Simulation summary

[GGA-PBE] wurtzite AlAs (space group P63mc), neutral As vacancy, 48-atom cell, As-rich: E_f = 4.11 eV
[LDA] MgCdTe2 (space group P3m1), neutral Mg vacancy, 36-atom cell, from the pure elements: E_f = 3.71 eV
[revTPSS] trigonal Te (space group No. 154), neutral hydrogen interstitial, relative to the pure elements, supercell of 27 atoms (remark: doubtful: it includes the strain energy of another functional's geometry): E_f = 1.32 eV
[PET-OMat-S+D3(BJ) (machine-learned potential)] ordered W0.25Mo0.75S2 (space group No. 25), neutral sulfur vacancy (site 1 of 4), relative to the pure elements, supercell of 24 atoms: E_f = 3.41 eV